With GGA-PBEsol, we obtain for a neutral vacant nickel site (site 1 of 4) in Ni₈HfMg₃ (Cm) (36-atom cell, from the pure elements) a formation energy of 1.85 eV.

Calculations on a neutral Si vacancy in YAuSi (P63mc) (24-atom cell, from the pure elements) with MS0 yield a formation energy of 1.80 eV.

With SevenNet-0 (machine-learned potential), we obtain for neutral lithium in an interstitial position in SrNaAs (F4̄3m) (24-atom cell, from the pure elements) a formation energy of -0.09 eV.

With SevenNet-l3i5 (machine-learned potential), we obtain for a neutral copper antisite on the aluminum site (next to 3 Cu) in Al₃CuY₃ (P1̄) (28-atom cell, from the pure elements) a formation energy of 0.73 eV.